1. single gas-phase pair of neutral Cu and Cs atoms, lowest state found, impact parameter b = 0, vs. E_cm: scalar-relativistic LDA (remark: not checked against measurements) distance of closest approach at 1000 eV 0.640 Å, distance of closest approach at 3000 eV 0.4581 Å
2. α-Al2O3 in R-3c, N on O's site next to a vacancy of Al, charge -3, spin 1/2, about C1 symmetry, nucleus: N with 3 Al at 1.82 to 1.89 Å, part of the defect and with the most spin: HSE isotropic part of the nitrogen-14 hyperfine tensor 22.8 MHz, dipolar hyperfine coupling T of ¹⁴N (A∥ = A_iso + 2T) 40.0 MHz, ¹⁴N quadrupole coupling constant e²qQ/h 6.15 MHz, η_Q 0.14, spin-up minus spin-down electron count in the atom's Voronoi cell 0.872 electrons, PAW-sphere s spin population of the atom 0.019 electrons
3. melt-quenched amorphous InGaZnO₄ (quench rate 3 K/ps), In atom (bonded to 5 O; 2.46 Å from the defect) at an O vacancy holding one H (charge -1; as H on metal; the missing O was bonded to 1 In and 2 Ga; nearest metals Ga at 1.6 Å, In at 1.6 Å, Ga at 2.2 Å, In at 3.1 Å and Ga at 3.6 Å): HSE06 on r2SCAN geometries (remark: such values missed their lab check, which had only other elements; a learned potential made the glass; metals trap two of the electrons, and in HSE06 such forms are almost never as stable as charge +1; the sign means little, as η is near 1) quadrupole coupling constant C_Q of ¹¹⁵In -201 MHz
4. diamond-cubic Ge, (Si_Ge–Hᵢ) defect complex, at the measured lattice, charge -1, C3v symmetry, atom: the defect's Si, with 1 H and 4 Ge as neighbours: r²SCAN (remark: the cell may be too small) largest principal self-force constant with all other atoms frozen 15.2 eV/Å², on-site force constant along the intermediate principal axis (all other atoms fixed) 15.2 eV/Å², lowest eigenvalue of the single-atom Hessian (all other atoms frozen) 10.9 eV/Å²
5. reaction Ta(N(CH3)2)(NH2)* → Ta(HN(CH3)2)(NH)* on N-terminated ε-TaN(10-11): rev-vdW-DF2 (remark: this method missed its lab check) forward activation barrier from the adsorbed reactant 1.60 eV
6. the gas-phase dissociation BCl(OiPr) → B(OiPr) + Cl: r2SCAN-D4//ωB97X-D3(BJ) (remark: not checked against measurements) D_0 3.54 eV
7. 6-atom Ag cluster on the clean buckled-dimer Si(100)-p(2×2) surface, lowest-energy structure found, unreacted with the surface: r2SCAN+rVV10 (remark: this method missed its lab check; may include a change of the surface itself) binding energy per atom relative to isolated adatoms (positive = bound) 0.21 eV, reaction energy for cluster(N) → cluster(N−1) + isolated adatom, all adsorbed 0.35 eV
8. clean (110) surface of tungsten, dicarbonyl(methylcyclopentadienyl)(nitrosyl)molybdenum adsorbed on a full inhibitor layer of aniline (bound by aniline → C6H6N* + ½ H2; 2.0 per nm²), 1.48 nm² surface unit cell: transition-state theory on optB88-vdW//r2SCAN+rVV10 (remark: not checked against measurements; with estimated vibrations) activation energy of non-dissociative desorption at 250 °C (Arrhenius) 3.32 eV, base-10 logarithm of the rate constant for desorption of the intact molecule in s⁻¹ at 150 °C -17.4, base-10 logarithm of the rate constant for desorption of the intact molecule in s⁻¹ at 250 °C -9.8, base-10 logarithm of the rate constant for desorption of the intact molecule in s⁻¹ at 350 °C -4.7
9. polar o-Hf₀.₅Zr₀.₅O₂ with 12.5% of the cations replaced by Fe and 3.12% of the O sites left vacant as compensation, cell and ions relaxed to zero stress, single Hf₁₄Zr₁₄Fe₄O₆₂ SQS cell: GGA-PBEsol (remark: not checked against measurements) arithmetic mean of the Voigt and Reuss bulk moduli 179 GPa, Hill-averaged shear modulus 79 GPa
10. nitrogen substituting for oxygen in amorphous indium gallium oxide with In:Ga = 2:1, charge 0, with N bonded to In at 2.19 Å, In at 2.21 Å, In at 2.25 Å, In at 2.37 Å: r²SCAN (remark: a learned potential made the glass) q_Bader of that N -1.16 e
11. carbon-bridged OSG (SiCOH) with bridging CH₂:O = 1:3 (model Si₃₂C₁₆O₄₈H₃₂), reaction Si-C + HCl → Si-Cl + H-C of one molecule with one Si-C bond, attack at the Si of one SiO2C2 unit, 1.87 Å bond picked for low saddle-point energy, leaving C attached to 2 H and 2 Si at 109°, 110° and 111° to this bond: r2SCAN on r2SCAN+rVV10 geometries (remark: barely checked against measurements; the glass is a bond-switching model; probably about 0.2 eV too low, to judge by coupled cluster on molecules) transition-state energy relative to the gas-phase molecule and pristine glass 1.42 eV, ΔE‡ relative to the molecule's lowest minimum beside the bond 1.70 eV
12. C-type Sc₂O₃, (N_O–V_O) defect complex, charge -1, atom: N with 4 Sc at 2.05 to 2.10 Å, part of the defect: r²SCAN (remark: leaves out electrons in basins with no nucleus) ground-state Bader charge of N -1.75 e
13. a-InGaZnO (In:Ga:Zn = 1:1:2), In atom (bonded to 5 O; 2.95 Å from the defect) at an O vacancy holding two H (charge 0; as two H on metals; the missing O was bonded to 1 In and 3 Zn; nearest metals Zn at 1.8 Å, In at 2.1 Å, Zn at 2.1 Å, Zn at 2.6 Å and Zn at 3.5 Å): HSE06 on r2SCAN geometries (remark: such values missed their lab check, which had only other elements; a learned potential made the glass) quadrupole coupling constant C_Q of ¹¹⁵In 261 MHz
14. InAl₇N₈ in #8, Er_Al, ordered alloy, Wyckoff position 2a, coordinated by 4 N at an average distance of 1.91 Å: HSE (remark: a further charge may be stable) only stable charge state 0.00 e
15. hydroxylated (1̄11) face of monoclinic-phase HfO₂ bearing 2.3 terminal and 2.3 bridging OH groups per square nanometer, surface Hf atom (bonded to 6 O, and to O of the adsorbate; 2.0 Å below the adsorbate-free surface's top heavy atom; one of 2 alike) beside intact adsorbed Hf(OMe)4, surface coverage 0.76 nm⁻²: r2SCAN ΔSCF on r2SCAN+rVV10 geometries (remark: its lab check passed, but had no case like this; its calibration, in a metal, may not carry over; a bond of the surface opens; less sure for a transition metal in a compound) Hf 4f7/2 core-electron binding energy (CEBE) from the adsorbate-free substrate's vacuum level on a scale anchored to one measured line 21.37 eV
16. gas-phase reaction Ni(dmamp)2 + H2 → NiH(dmamp) + Hdmamp, dmamp: 1-dimethylamino-2-methyl-2-propoxo: transition-state theory on ωB97M(2)//PBE0-D3(BJ) (remark: not checked against measurements; the saddle lies below the separated products; far from the other functionals; a ground state's spin is unsure; the products need a change of spin; oxidative addition wasn't searched) log10 of the rate per molecule in s⁻¹ at a co-reactant partial pressure of 100 Pa and 200 °C -14.0, log10 of the rate per molecule in s⁻¹ at a co-reactant partial pressure of 100 Pa and 300 °C -10.8, log10 of the rate per molecule in s⁻¹ at a co-reactant partial pressure of 100 Pa and 400 °C -8.6